First-principles data

We ran the RPA on formation and cohesion (on r2SCAN's orbitals) on Y$_3$Ru$_2$Cd (space group P4/mmm) and found that its RPA cohesive energy is 4.86 eV/atom and its RPA formation energy is -0.36 eV/atom.
When HgCd$_2$Te$_3$ (space group Cc) is calculated with r2SCAN+rVV10, the mean atomic volume is 35 Å³/atom.
We ran PBEsol+DMFT at 600 K with a fixed double counting on Fe$_5$Ge$_2$ (space group R$\bar{3}$m) (double counting: fixed, bands: pbesol, kelvin: 600) and found that its spectral weight on magnetic ions normalised to the total at the poorer edge of the DMFT energy gap, assigned 0 if there is no gap or a broad band sets it is 0.00 %.
We ran r²SCAN on palmierite-type barium orthovanadate and found that its total magnetic moment per atom is 0.0 Bohr magnetons per atom.